| crystal | space group | case | method | remark | result |
|---|---|---|---|---|---|
| C8H7Cl4N2O2 | P21/m | - | rVV10 | - | DOS near EF (about ±0.4 eV) 0.062 states/eV per atom |
| TiNiAl6 | C2 | -1.6% uniaxial strain along [100] | PBEsol | - | DOS near EF (about ±0.4 eV) 0.407 states/eV per atom; ΔE vs. the undeformed cell 1.903 meV/atom; uniaxial stress (tension positive) -2.688 GPa |
| Ti₂Pt₃S₃Se₇ | P3m1 | pressurized to 2 GPa | GFN1-xTB (tight binding) | - | DOS near EF (about ±0.4 eV) 0.937 states/eV per atom |
| ordered IrRh₂Al₁.₅Ga₁.₅ | Pmmm | - | rev-vdW-DF2 | doubtful: the average over energy may be far from the value at the Fermi level itself, and can even change the other way | DOS near EF (about ±0.4 eV) 0.383 states/eV per atom |
| WCrSi₄C₆ | P3m1 | (0001) biaxial strain, ε∥ = +2.4%, ε⊥ = 0 | MS0 | - | DOS near EF (about ±0.4 eV) 0.183 states/eV per atom; electron spin polarization in an energy window around EF 15.48 %; largest on-site spin moment 2.167 μB |
| NiPd₇B₄ | Cm | -2.4% [001] uniaxial strain, lateral dimensions fixed | SOGGA | - | DOS near EF (about ±0.4 eV) 0.287 states/eV per atom |
| Sc₄GeSe₃ | P2/c | -3% (001) biaxial strain | AM05 | - | DOS near EF (about ±0.4 eV) 0.411 states/eV per atom |
| bixbyite Ni₂O₃ | - | - | OFR2 | - | DOS near EF (about ±0.4 eV) 0.465 states/eV per atom; electron spin polarization in an energy window around EF 39.87 %; largest on-site spin moment 0.831 μB |
| Fe₃N₂ | I4/mmm | ISPIN = 1 | MS-B86bl | - | DOS near EF (about ±0.4 eV) 1.452 states/eV per atom; energy relative to the ferromagnetically initialized state 358.9 meV per Fe atom |
| Zr₆PdSn | P3 | - | PBEsol | - | DOS near EF (about ±0.4 eV) 0.946 states/eV per atom |
| PtSSe | P3m1 | +3% (0001) biaxial strain | r2SCAN+rVV10 | - | DOS near EF (about ±0.4 eV) 0.185 states/eV per atom; ΔE vs. the undeformed cell 20.43 meV/atom; avg. in-plane stress (+ = tension) 5.461 GPa |
| AgMnI4 | C2 | - | PBEsol | not the ground state | DOS near EF (about ±0.4 eV) 0.627 states/eV per atom; largest on-site spin moment 3.769 μB |